DFT results

At the B3LYP-D4/C-PCM with 12 explicit outer waters level, Cu(C$_{10}$H$_8$N$_2$)(H$_2$O)$_4$²⁺ (aq) (octahedral, doublet, ligand bound by 2 ring N; ligand, in any protonation state: 2,2′-bipyridine) shows an average Cu–N(ring) bond length of 2.015 Å, a d$_{avg}$(Cu–OH₂) of 2.252 Å, a n$_{HB}$ donated to outer-shell waters of 7 and a hydrogen-bond number N$_{HB}$ (donor: outer waters, acceptor: solute) of 3.